Within PET-MAD, on structures that it relaxed and DFT didn't, the (111) face of nickel platinum boride Ni<sub>8</sub>Pt<sub>8</sub>B (I4/mmm, No. 139) (remark: on the B side of (111), O next to B, H to B and Pt) is found to have a barrier to splitting adsorbed H2O by a learned potential, which relaxed the structures of 0.38 eV and a transition-state energy for splitting H2O by a learned potential, which relaxed the structures of -0.30 eV.
The (001) face of lithium iridium oxide Li<sub>2</sub>IrO<sub>3</sub> (P2<sub>1</sub>/m, No. 11) was studied in PET-MAD, on structures that it relaxed and DFT didn't (remark: on (001), O next to Li, H to Li and O), where its barrier to splitting adsorbed H2O by a learned potential, which relaxed the structures equals 0.18 eV and its transition-state energy for splitting H2O by a learned potential, which relaxed the structures equals -0.76 eV.
The (001) face of intermetallic MnFe<sub>6</sub>Co<sub>4</sub>Al (Pmm2, No. 25) was studied in PET-MAD, on structures that it relaxed and DFT didn't (remark: on the second side of (001), O nearest to Al and Mn, H to Mn), where its barrier to splitting adsorbed H2O by a learned potential, which relaxed the structures equals 0.72 eV and its transition-state energy for splitting H2O by a learned potential, which relaxed the structures equals -0.15 eV.
Within PET-MAD, on structures that it relaxed and DFT didn't, the (10-10) face of gold titanium nitride AuTi<sub>3</sub>N<sub>2</sub> (P6<sub>3</sub>/mmc, No. 194) (remark: on (10−10), O next to Ti, H to Au and Ti) is found to have a barrier to splitting adsorbed H2O by a learned potential, which relaxed the structures of 0.44 eV, a transition-state energy for splitting H2O by a learned potential, which relaxed the structures of -0.77 eV and an energy of H2O's fragments side by side by a learned potential, which relaxed the structures of -3.19 eV.
The (100) surface of Mn2GeO6 (Cmmm) was studied in PET-MAD, on structures that it relaxed and DFT didn't (remark: on (100), nearest to Mn and O), where its barrier to splitting adsorbed H2O by a learned potential, which relaxed the structures equals 0.50 eV, its transition-state energy for splitting H2O by a learned potential, which relaxed the structures equals -0.80 eV and its energy of H2O's fragments side by side by a learned potential, which relaxed the structures equals -1.04 eV.